r2SCAN gives a defect pair of a boron substitutional and a gold substitutional in diamond cubic Si (lowest-energy configuration for each charge state) (remark: the spin is unsure) a lowest principal value of the elastic dipole (positive if it expands the crystal) (charge 0) of -14.4 eV, a middle principal value of the elastic dipole (positive if it expands the crystal) (charge 0) of -14.0 eV and a highest principal value of the elastic dipole (positive if it expands the crystal) (charge 0) of 0.4 eV.
rev-vdW-DF2 gives the band of the bend of OH bonded to Hf and Si (the higher in wavenumber of 2 such; one mode per cell) at the reacting site before the step (O)2HfCl2* + H2O → (O)2HfCl(OH)* + HCl (earlier: HfCl4 binds at O-H and loses Cl as HCl, then the grafted group loses Cl as HCl to another O-H) on a-SiO2 surface at a coverage of 4.1 OH/nm² (supercell cross-section 1.5 nm²) (remark: not checked against measurements; one small patch, and a learned potential made the glass) an infrared intensity (per cell, field normal to the surface) of 46 km/mol.
r2SCAN+rVV10 predicts that a vacuum-separated HfO2 (100) slab containing 6 cation planes and constructed from the non-centrosymmetric orthorhombic structure (space group Pca2_1) (polar axis c, 1×2 cell, bare, doped with 1 N for O and 1 F for O per 51 Å² cell, dopants in the second cation layer) (remark: not checked against measurements; the doped film is only metastable; the k-mesh can miss a band edge) has an ionisation energy (face near the dopants) of 7.25 eV, an ionisation energy (far face) of 7.67 eV, an electron affinity (face near the dopants) of 3.33 eV, an electron affinity (far face) of 3.75 eV and a calculated band gap (counting any surface states) of 3.92 eV.
r2SCAN+rVV10 predicts that the reaction CH3(g) + H* → CH4(g) (abstraction by a radical) at a surface Ge atom on hydrogen-terminated Ge(111) surface (periodic surface cell, 1.25 nm²) (remark: this method missed its lab check on barriers; its electronic state is in doubt; no saddle was found) has an overall barrier (largest rise from any state to a later one, desorption included) of 0.09 eV.